Calculated properties

Crystal, System, Method, Remark, Thermochemical threshold E_th(0 K) [eV]
gas-phase dissociative ionization e⁻ + MoO(NMe2) → MoO + NMe2⁺ (rearranged) + 2 e⁻, -, B2GP-PLYP-D3(BJ)//ωB97X-D3(BJ), not checked against measurements, 9.51
gas-phase dissociative electron attachment e⁻ + Sb(SiMe3)Cl2 → SbCl2⁻ + SiMe3, -, r2SCAN-D4//ωB97X-D3(BJ), not checked against measurements; a ground state's spin is unsure, 0.64
gas-phase dissociative electron attachment e⁻ + SbMe2Ph → SbMe2⁻ + Ph, -, ωB97M-V//ωB97X-D3(BJ), not checked against measurements, 2.13
gas-phase dissociative ionization e⁻ + BMe2(hfac) → BMe2 + hfac⁺ (rearranged) + 2 e⁻, hfac: hexafluoroacetylacetonato, ωB97M-V//ωB97X-D3(BJ), not checked against measurements, 15.66
gas-phase dissociative electron attachment e⁻ + Si(CH2tBu)Cl3 → SiCl3 + CH2tBu⁻, -, CCSD(T)//ωB97X-D3(BJ), not checked against measurements, 3.75
the gas-phase ion-pair formation e⁻ + Cr(CO)5(OH2) → Cr(CO)4(OH2)⁻ + CO⁺ + e⁻, -, B2GP-PLYP-D3(BJ)//ωB97X-D3(BJ), not checked against measurements, 14.25
gas-phase dissociative electron attachment e⁻ + La(vinyl)3 → La(vinyl)2⁻ + C2H3, -, CCSD(T)//ωB97X-D3(BJ), not checked against measurements; spin-contaminated, 2.57
gas-phase dissociative electron attachment e⁻ + NbEtCl4 → NbEtCl3⁻ + Cl, -, CCSD(T)//ωB97X-D3(BJ), not checked against measurements; some of this molecule's thresholds have a large triples correction, 1.18
the gas-phase dissociative electron attachment e⁻ + BCl2(NHtBu) → BCl2⁻ + NHtBu, -, CCSD(T)//ωB97X-D3(BJ), not checked against measurements, 4.14
gas-phase dissociative electron attachment e⁻ + TeH(NEt2) → TeH + NEt2⁻, -, B2GP-PLYP-D3(BJ)//ωB97X-D3(BJ), not checked against measurements, 0.98
gas-phase dissociative ionization e⁻ + BMe2(hfac) → BMe(hfac)⁺ + CH3 + 2 e⁻, hfac: hexafluoroacetylacetonato, B2GP-PLYP-D3(BJ)//ωB97X-D3(BJ), not checked against measurements, 9.20
gas-phase dissociative electron attachment e⁻ + CrO2Et2 → CrO2Et⁻ (rearranged) + C2H5, -, PBE0-D3(BJ)//ωB97X-D3(BJ), not checked against measurements; the double hybrid and the other functionals disagree, -0.62